First-principles data

Calculations on a Zn atom (bonded to 4 O at 1.92 to 2.02 Å) in In-Zn-O in the amorphous phase (In:Zn at. ratio 5:1) (quenched sample no. 7, free of defects) with HSE06 on r²SCAN geometries (remark: such values missed their lab check; a learned potential made the glass) yield a zinc-67 quadrupolar coupling C_Q of -15.5 MHz.